First-principles data

Pb3Zr2TiO9 in Pm, No. 6
functional: DFT (PBE)
remark: doubtful: it includes the strain energy of another functional's geometry
E_f: -2.45 eV atom⁻¹